Simulation summary

Within r2SCAN+rVV10, kagome iron germanide is found to have a ΔHf of -0.01 eV per atom.
Within r2SCAN, CaRhIn4 [Pmma] is found to have a G of 38 GPa and a modulus of elasticity of 97 GPa.
Within G₀W₀@r2SCAN (with r2SCAN's spin-orbit coupling added), Ag2Al2Te3Se [C2] is found to have a theoretical minimum direct band gap (G0W0+SOC) of 2.17 eV and a theoretical G0W0+SOC direct–fundamental gap difference of 0.00 eV.
Within r2SCAN, Zr3AuS [Cmcm] is found to have a total magnetic moment per atom of 0.00 μ_B/atom.
CuBe2 [Fddd] was studied in r2SCAN, where its ΔHf equals -0.02 eV per atom.
Within an independent-particle absorption spectrum (r2SCAN+rVV10, shifted to HSE06's gap), stannite Cu2ZnSiTe4 is found to have a theoretical energy of the absorption threshold above the fundamental gap of 0.19 eV, a Δn(589 nm) of 0.510 and a real part of the complex refractive index at 589 nm of 3.53.
LaCuGa2 [Cmmm] was studied in r2SCAN, where its average volume per atom equals 20.4 Å3/atom.
Within r2SCAN+rVV10, the (10-1) Sc3SiTe2 surface [C2/m] is found to have an E_surf of 0.72 J/m2.
Within r2SCAN, Pr2Ni2Cd [P4/mbm] is found to have a square root of the Fermi-surface average of v_F² of 3.97 10⁵ m/s.
Ru3Sn7 [Im-3m] was studied in r2SCAN, where its ΔHf equals -0.17 eV per atom.
Within r2SCAN, NaGaO2 (sodium gallate) [Pna21] is found to have a highest principal lattice thermal conductivity (LTC) at room temperature from an r2SCAN phonon BTE calculation of 10.55 W/mK.
CdGaSbTe [Pca21] was studied in r2SCAN+rVV10, where its average volume per atom equals 31.3 Å3/atom.